DFT results

* CsCoF4 (space group P4/nmm): r²SCAN+U net spin moment 0.00 μB/atom
* ScCoSn (space group Cm, monoclinic): r²SCAN net spin moment 0.00 μB/atom
* KCu2TaSe4 (space group Ama2, orthorhombic): GGA-PBE net spin moment 0.00 μB/atom
* BaMgAs (space group I4/mmm, tetragonal): r²SCAN net spin moment 0.00 μB/atom
* Fe2O2(OH)Cl (space group Pmn21, orthorhombic): r²SCAN+U+rVV10 net spin moment 0.00 μB/atom
* Ti3CO2 (space group C2/m, monoclinic): GGA-PBE net spin moment 0.00 μB/atom
* CdAlBTe4 (space group I-4): HSEsol net spin moment 0.00 μB/atom
* sodium hexafluoroantimonate (space group Fm-3m, cubic): GGA-PBE net spin moment 0.00 μB/atom
* Lu5YCr2O12 (space group P1, triclinic): r²SCAN+U (remark: the magnetic order is undecided) net spin moment 0.30 μB/atom
* SiIF7 (space group P-1, triclinic): r²SCAN+D4 net spin moment 0.00 μB/atom
* rubidium hexafluorozirconate (space group P-3m1, trigonal): PBE0 net spin moment 0.00 μB/atom
* TlAgF6 (space group C2, monoclinic): r²SCAN net spin moment 0.00 μB/atom
* ScHS (space group P63/mmc): GGA-PBE net spin moment 0.00 μB/atom
* Li2V3O5 (space group C2/m, monoclinic): r²SCAN+U net spin moment 0.00 μB/atom
* ErTmN2 (space group R-3m): GGA-PBEsol (remark: 4f moments left out) net spin moment 0.00 μB/atom
* Zr3Nb2Si3C (space group P63/mcm, hexagonal): GGA-PBE net spin moment 0.00 μB/atom
* CaZrCoSi (space group P4/nmm, tetragonal): GGA-PBE net spin moment 0.13 μB/atom
* Li4CaO3 (space group R-3m, rhombohedral): r²SCAN net spin moment 0.00 μB/atom
* ordered CdTe0.5S0.5 (space group Pna21, orthorhombic): HSEsol net spin moment 0.00 μB/atom
* CsNa2BO3 (space group Pmmn, orthorhombic): r²SCAN+rVV10 net spin moment 0.00 μB/atom
* Rh2FeSn (space group I4/mmm, tetragonal): r²SCAN net spin moment 1.03 μB/atom [observed: saturation moment per atom 0.76 μB (tetragonally distorted Heusler, from low-field study)]
* RbAgCuF6 (space group C2/c, monoclinic): r²SCAN+rVV10 net spin moment 0.00 μB/atom
* Ti6In2N (space group P-3m1, trigonal): r²SCAN net spin moment 0.00 μB/atom
* Li2GeAs2 (space group Ibam): r²SCAN net spin moment 0.00 μB/atom
* OsV2O6 (space group P42/mnm, tetragonal): r²SCAN+U net spin moment 0.00 μB/atom
* fluorite-type AuGa2: GGA-PBE net spin moment 0.00 μB/atom
* KBaBiCl6 (space group P-31c, trigonal): r²SCAN+rVV10 net spin moment 0.00 μB/atom
* ThSbS (space group P4/nmm, tetragonal): r²SCAN net spin moment 0.00 μB/atom
* Rb3RhH4 (space group I4/mmm, tetragonal): r²SCAN net spin moment 0.00 μB/atom
* TaOI2 (space group C2/m): r²SCAN+D4 net spin moment 0.00 μB/atom
* GdV2Fe4Ga6 (space group Immm): r²SCAN net spin moment 0.19 μB/atom
* K3SbTe4 (space group I-43m): r²SCAN net spin moment 0.00 μB/atom